DFT results

Calculations on orthorhombic RuPtAl₂ (space group Pmmm) (P4/mmm ordering, 33% unlike pairs) with DFT (r2SCAN) yield a calculated band gap of 0.0 eV. Calculations on orthorhombic Ru₄O₅ (space group Cmcm) with hybrid DFT (HSE06) yield a density of states within about 0.4 eV of the Fermi level of 0.236 states/eV per atom. With DFT-PBEsol, we obtain for hexagonal Hf₆PtAl₂ (space group P6̄2m) ([11̄00] axis strained uniaxially by +1.6%) a volume of 20 Å³/atom. Calculations on trigonal Cu₄Al₃Sn₃ (space group P3m1) with DFT-PBEsol yield a calculated band gap of 0.0 eV. Calculations on rhombohedral SmAgTe₂ (space group R3̄m) with DFT-PBEsol yield a density of states within about 0.2 eV of the Fermi level of 3.241 states/eV per atom, a mean Fermi velocity of 0.706 10⁵ m/s, a spin polarisation near the Fermi level of 85.82 % and a largest spin moment on one atom of 5.350 μB. Calculations on orthorhombic Ta₂NbSnSe₈ (space group Pmm2) with r2SCAN+rVV10 yield a volume of 24 Å³/atom. With PET-OMAD-S (machine-learned potential), we obtain for NaLiNb2S4 (space group P-3m1) a volume of 16 Å³/atom. With rVV10, we obtain for rhombohedral Pd₂Se₃ (space group R3̄m) (2 GPa) a volume of 20 Å³/atom.